First-principles data

* CsLaHfZrO₆ (No. 38), 2/2 superlattice: MACE-MPA-0+D3(BJ) (machine-learned potential) volume 15 Å³ per atom
* TiNbCo2Pt2Al2 (Pmmm), 2 + 2 superlattice: LDA (VWN) (remark: doubtful: the average over energy may be far from the value at the Fermi level itself, and can even change the other way) density of states within about 0.4 eV of the Fermi level 1.002 states/eV per atom
* GaBNAs (No. 156): SevenNet-l3i5 (machine-learned potential) bulk modulus 88 GPa
* Bi₂SeTe₂, nanosheet: r2SCAN computed band gap 1.2 eV
* intermetallic AlInMnNi (No. 99), 1/1 superlattice: LDA density of states within about 0.4 eV of the Fermi level 0.543 states/eV per atom, spin polarisation near the Fermi level -13.80 %, largest spin moment on one atom 3.123 μB
* ordered CuAl₀.₅In₀.₅O₂ (No. 156), 1/1 superlattice: LAK density of states within about 0.4 eV of the Fermi level 0.368 states/eV per atom, spin polarisation near the Fermi level -53.56 %, largest spin moment on one atom 0.654 μB
* BaCaNCl (No. 160): r2SCAN+rVV10 (remark: doubtful) hole mass (harmonic mean over directions) 4.410 m_e
* ordered Mg₀.₂₅Zn₀.₂₅Cd₀.₅O (No. 115), 2/2 superlattice: SevenNet-0 (machine-learned potential) volume 15 Å³ per atom